First-principles data

[DFT (LDA)] Hg₅S₂Te₃ (I4̄m2) (remark: without LO-TO splitting): top zone-centre optical mode = 237 cm-1